First-principles data

Formula; System; Theory; Remark; Optical permittivity along a; Optical permittivity along b; Optical permittivity along c
8-formula-unit anatase TiO2 cell containing 1 Sb_Ti and 1 N_O; configuration: lowest energy found, stress: zero, space group: Cm, axes: ideal anatase with a ≤ b; PBEsol on r2SCAN+rVV10 geometries; this method missed its lab check; 6.40; 6.76; 6.31
CaTiO3-based perovskite alloy with 1 Nb on the Ti sublattice and 1 N on the O sublattice per 8 formula units; stress-free P1 cell, most stable ordering found, pseudocubic frame with a ≤ b ≤ c; DFT-LDA; the same calculation in PBEsol on the r2SCAN+rVV10 structure missed its lab check; 6.29; 6.32; 6.75
CaTiO3-based perovskite alloy with 4 Y on the Ca sublattice and 4 Al on the Ti sublattice per 8 formula units; single quasirandom supercell with P1 symmetry at zero stress, pseudocubic axes a, b, c from shortest to longest; DFT (PBEsol); the same calculation in PBEsol on the r2SCAN+rVV10 structure missed its lab check; 5.03; 5.07; 5.02
a (110) superlattice of rock-salt MgO and CaO; 3 and 1 cation planes in turn, stress-free, space group Pmmm, pseudocubic axes a ≤ b; DFT (PBEsol); the same calculation in PBEsol on the r2SCAN+rVV10 structure missed its lab check; 3.45; 3.45; 3.50